DFT results

Crystal; Symmetry; System; Method; Result
BC adspecies on the Al termination of RuAl(100); -; -; rev-vdW-DF2; "closest B(ads)–Al(surf) contact 2.03 angstrom; closest C(ads)–Al(surf) contact 1.91 angstrom; d(B–C) in the adsorbate 1.40 angstrom"
alpha-Ga₂O₃; No. 167; Li in an interstitial position (Liᵢ), charge state +1; r²SCAN; "Li–O interatomic distance (6 closest O neighbours) 2.02 angstrom; Li–O bond-stretching force constant (6 nearest O neighbours) 0.6 eV/Å²; Li–Ga interatomic distance (2 closest Ga neighbours) 2.21 angstrom; Li–Ga bond-stretching force constant (2 nearest Ga neighbours) 5.9 eV/Å²"